First-principles data

Formula, Symmetry, Case, Method, Remark, Formation energy E_f [eV]
zinc-blende CdSe, F-43m, "neutral Se vacancy, 32-atom cell, Se-rich", PBE, doubtful, 2.65
MgSnSb2, R3m, "neutral Mg vacancy, 28-atom cell, from the pure elements", SevenNet-l3i5 (machine-learned potential), -, 1.52
indium gallium telluride (In₂GaTe₃), P3̄m1, "neutral nitrogen in an interstitial position (Nᵢ), 24-atom simulation cell, with respect to the elemental phases", PBE, -, 1.92
manganese metal, Fm3̄m, "neutral carbon in an interstitial position (Cᵢ), 27-atom simulation cell, with respect to the elemental phases", PBE, doubtful, -0.22
titanium zirconium sulfide (Ti₂ZrS₆), P3̄m1, "neutral zirconium on the titanium site (ZrTi), 36-atom simulation cell, with respect to the elemental phases", r²SCAN+D3(BJ), -, -0.83
Sn2SiGe3, P3m1, "neutral Sn vacancy (site 1 of 4), 36-atom cell, from the pure elements", PBE, doubtful: it includes the strain energy of another functional's geometry, 1.45
ordered W₀.₅Mo₀.₅S₁.₂₅Se₀.₇₅, P3m1, "neutral molybdenum vacancy (VMo) (site 2 of 2), 36-atom simulation cell, with respect to the elemental phases", r²SCAN+D3(BJ), -, 6.08
Cd₅ZnSSe₅, P3m1, "neutral zinc on the selenium site (ZnSe) (site 2 of 5), 36-atom simulation cell, with respect to the elemental phases", MACE-MPA-0 (machine-learned potential), -, 3.01
hafnium indium nitride (Hf₃InN₄), Pm3̄m, "neutral indium on the hafnium site (InHf), 64-atom simulation cell, with respect to the elemental phases", r²SCAN, doubtful, 4.15
ordered Sn₀.₁₂₅Si₀.₈₇₅, P3m1, "neutral silicon vacancy (VSi) (site 1 of 7), Sn-rich case, periodic cell with 32 atoms", PBEsol, -, 3.12
ScInSiGeO₇, P1, "neutral oxygen interstitial (Oᵢ), 33-atom simulation cell, with respect to the elemental phases", SevenNet-0 (machine-learned potential), -, 1.56
cobalt dichloride, -, "neutral chlorine vacancy (VCl) in a sheet, Cl-rich case, periodic cell with 36 atoms", PW91, doubtful: it includes the strain energy of another functional's geometry, 2.12
CSi₃, P3m1, "neutral carbon vacancy (VC) (site 2 of 2), 32-atom supercell at -0.5% equibiaxial strain parallel to (0001), Si-rich growth conditions", PBEsol, doubtful: a label or description may not fit the structure that was computed, -0.18
tantalum niobium carbide (Ta₂NbC₃), I4/mmm, "neutral niobium on the tantalum site (NbTa), 30-atom simulation cell, with respect to the elemental phases", PET-OMat-S (machine-learned potential), -, 0.21
FePCl, Pmn2₁, "neutral phosphorus on the chlorine site (PCl), 24-atom simulation cell, with respect to the elemental phases", PBEsol, doubtful: it includes the strain energy of another functional's geometry, 0.91
iridium platinum oxide (IrPtO₄), P3̄m1, "neutral platinum vacancy (VPt), 24-atom simulation cell, with respect to the elemental phases", SevenNet-0 (machine-learned potential), doubtful: it includes the strain energy of another functional's geometry, 2.89
strontium hafnium nickel antimonide (SrHfNi₂Sb₂), R3m, "neutral strontium vacancy (VSr), 24-atom simulation cell, with respect to the elemental phases", PBEsol, -, 2.75
Si2N2O, Cmc21, "neutral O vacancy, 40-atom cell, from the pure elements", MACE-MPA-0 (machine-learned potential), -, 6.13
ordered W₀.₂₅Mo₀.₇₅N, P6̄m2, "neutral molybdenum vacancy (VMo) (site 1 of 2), 32-atom simulation cell, with respect to the elemental phases", PBEsol, -, 1.28
dhcp Al, P63/mmc, "neutral Al vacancy (site 2 of 2), 48-atom cell, from the pure elements", r²SCAN+rVV10, doubtful: it includes the strain energy of another functional's geometry, 0.82
ordered In₀.₂₅Ga₀.₇₅Se, P3m1, "neutral selenium vacancy (VSe) (site 2 of 4), 32-atom simulation cell, with respect to the elemental phases", PBE+D3, doubtful: it includes the strain energy of another functional's geometry, 3.00
SiGe5N8, Pm, "neutral Si-on-Ge antisite (site 1 of 5), 28-atom cell, from the pure elements", PBEsol, -, -2.46
Re-Ru compound ReRu, R3̄m, "neutral rhenium on the ruthenium site (ReRu), Re-rich case, periodic cell with 32 atoms", PBEsol, -, 0.05
Co-Ni compound CoNi₃, I4/mmm, "neutral nickel on the cobalt site (NiCo), Ni-rich case, periodic cell with 32 atoms", MACE-MPA-0 (machine-learned potential), -, -0.02